Calculated properties

| formula | case | functional | remark | result |
|---|---|---|---|---|
| substitutional As on the Ga site near the interface of HfO2 on GaAs(110) | interface 2 (lower GaAs (110) vs HfO2), 7.1 Å into GaAs, site with 4 As bonds | TASK | one site in one model; a metastable level in HSE06; the same calculation in HSE06 missed its lab check | ε(0/-1) − E_VBM, GaAs 1.50 eV; ε(-1/-2) − E_VBM, GaAs 1.42 eV |
| V_O–H complex near the interface of Al2O3 with Ga-terminated GaAs(001) | 0.1 Å into the amorphous Al2O3 from interface 1, the upper cation-terminated (001) face of GaAs against Al2O3 | TASK | one site in one model; a metastable level in HSE06; the same calculation in HSE06 missed its lab check | ε(+1/0) − E_VBM, GaAs 1.46 eV; ε(0/-1) − E_VBM, GaAs 0.62 eV |